In2Al3Sb5 (space group I-4m2, no. 119), neutral Al_Sb center (site 1 of 3), 30-atom supercell, elemental reference states by r2SCAN+rVV10 -> formation energy 2.81 eV
NiCuTe (space group F-43m, no. 216), neutral Ni_i center, 24-atom supercell, elemental reference states by SevenNet-l3i5 (machine-learned potential) -> formation energy 0.42 eV